{"formula": "Ca₂CdP₂", "sg": "Cmc2₁", "xc": "DFT (r2SCAN)", "total magnetic moment per atom [μB per atom]": 0.0}
{"formula": "trirutile Al₂TeO₆", "xc": "hybrid DFT (HSE06)", "total magnetic moment per atom [μB per atom]": 0.0}
{"formula": "Ti₆AlGe", "sg": "P6̄m2", "xc": "DFT (r2SCAN)", "total magnetic moment per atom [μB per atom]": 0.0}
{"formula": "PtCrSbO₆", "sg": "P2₁", "xc": "r²SCAN+U", "total magnetic moment per atom [μB per atom]": 0.0}
{"formula": "Y₃Co₂B₂N₃", "sg": "I4/mmm", "xc": "DFT (r2SCAN)", "remark": "the magnetic order is undecided", "total magnetic moment per atom [μB per atom]": 0.0}
{"formula": "ordered SnTe₀.₈₇₅Se₀.₁₂₅", "sg": "R3m", "xc": "r²SCAN+rVV10", "total magnetic moment per atom [μB per atom]": 0.0}
{"formula": "ordered Mg₀.₂Zn₀.₈O", "sg": "C2/m", "xc": "hybrid DFT (HSE06)", "total magnetic moment per atom [μB per atom]": 0.0}
{"formula": "In2HfS3", "sg": "P21/m", "xc": "hybrid DFT (HSE06)", "total magnetic moment per atom [μB per atom]": 0.0}